Simulation summary

Task: estimate the r2SCAN result for neutral hydrogen in an interstitial position in tetragonal Ge6Ir4Y (I-42m, no. 121) (33-atom cell).
Answer: maximum atomic displacement in the host lattice 0.271 Å

Q: What does HSE06 give for neutral interstitial germanium in monoclinic Ge2HfO8Ti (Cm, no. 8) (36-atom cell)?
A: The maximum atomic displacement in the host lattice is 0.316 Å.

Q: What does r2SCAN give for a neutral Co interstitial in Rb2CoI4 (P21/m) (28-atom cell)?
A: The maximum atomic displacement in the host lattice is 0.556 Å.

Q: What does r²SCAN+D3(BJ) give for neutral hydrogen in an interstitial position in hexagonal STeW (P-6m2, no. 187) (24-atom cell)?
A: The maximum atomic displacement in the host lattice is 0.043 Å.

Q: What does r2SCAN give for a neutral Nb vacancy in Zr3NbCu2 (P4/mmm) (24-atom cell)?
A: The maximum atomic displacement in the host lattice is 0.081 Å.

Q: What does r2SCAN give for a neutral copper vacancy (site 1 of 5) in tetragonal AlCu5Ti6 (P4mm, no. 99) (48-atom cell)?
A: The maximum atomic displacement in the host lattice is 0.114 Å.

Task: estimate the r2SCAN result for neutral oxygen in an interstitial position in rhombohedral B2W (R-3m, no. 166) (36-atom cell).
Answer: maximum atomic displacement in the host lattice 0.244 Å

Q: What does r2SCAN give for a neutral H interstitial in Ni3Cu2Al (P-3) (36-atom cell)?
A: The maximum atomic displacement in the host lattice is 0.033 Å.